* Br1 C7 F4 N1 (Pna2₁): r2SCAN+rVV10 nitrogen electric field gradient (V_zz) -8.10 ×10²¹ V/m², asymmetry parameter of the electric field gradient at N 0.21, magnitude of e²qQ/h at the N site 4.00 MHz, highest zero-field quadrupole resonance frequency of the N nuclei 3.22 MHz, bromine electric field gradient (V_zz) 85.4 ×10²¹ V/m², asymmetry parameter of the electric field gradient at Br 0.15